Simulation summary

ZnMn (#123), in the MnAl lattice by DFT (LDA) → net spin moment 1.43 μB/atom
C12H20CoN2O12 (#12), pressurized to 1 GPa by optB88-vdW → net spin moment 0.06 μB/atom
Ni3Ag2IrCu9 (Cm) by DFT-PBEsol → net spin moment 0.07 μB/atom
Heusler AlFe2Ti by DFT (LDA) → net spin moment 0.21 μB/atom [experiment: AlFe2Ti (phase not stated): saturation moment per atom 0.0275 μB (4.2 K)]
RuIrMnTi (#131) by optB86b-vdW → net spin moment 0.97 μB/atom
Sn3Rh2RuU3 (#174) by optB88-vdW → net spin moment 0.62 μB/atom
alpha-O, pressurized to 1.5 GPa by HSE06+D3 → net spin moment 1.00 μB/atom
Fe2CrCSn (#123), biaxial ε∥ = -1%, (001) plane by MGGAC → net spin moment 1.18 μB/atom